Calculated properties

Compound  System  Functional  Remark  Result
an O vacancy with added Cl near the interface of amorphous SiO2 on amorphous InGaZnO4 (model 2)  6.6 Å into the amorphous InGaZnO4 from interface 1  HISS  one site in one model; not checked against measurements  binding energy Eb referenced to an isolated Cl atom, positive for a bound state, with the defect charge unchanged at +1 4.55 eV; binding energy Eb referenced to an isolated Cl atom, positive for a bound state, for the Fermi level at the conduction band minimum of amorphous InGaZnO4 3.46 eV
regular Si-Si bond with added Cl near the SiO2/Si(001) interface (model 2)  at a depth of 1.9 Å in the Si from interface 1  r2SCAN  one site in one model; a lower state of another sort isn't counted; not checked against measurements  binding energy Eb referenced to an isolated Cl atom, positive for a bound state, with the defect charge unchanged at 0 1.46 eV
Si dangling bond (backed by three N) with added Cl near the interface of SiO2 on Si3N4  6.8 angstroms inside the Si3N4 (amorphous) from interface 1  HISS  one site in one model; a nearby site is lower; a lower state of another sort isn't counted; the site was built around H, so may be tight; a lower structure may be missing; not checked against measurements  binding energy Eb referenced to an isolated Cl atom, positive for a bound state, with the defect charge unchanged at 0 3.67 eV
Si dangling bond (backed by two Ge and one O) with added Cl near the interface of HfO2/SiO2 on Si0.75Ge0.25(001) strained to Si  interface 4: lower (001) face of Si0.75Ge0.25 abutting SiO2, 0.4 Å into Si0.75Ge0.25  r2SCAN  one site in one model; the site was built around H, so may be tight; a lower structure may be missing; not checked against measurements  binding energy Eb referenced to an isolated Cl atom, positive for a bound state, with the defect charge unchanged at 0 4.49 eV; chlorine binding energy referenced to the free atom (Fermi energy at the Si0.75Ge0.25 valence-band maximum, positive if favourable) 4.49 eV; binding energy relative to an isolated Cl atom with the Fermi level at midgap of Si0.75Ge0.25 (positive = bound) 4.49 eV; energy released on binding a free Cl atom with the Fermi level at the bottom of the Si0.75Ge0.25 conduction band 4.40 eV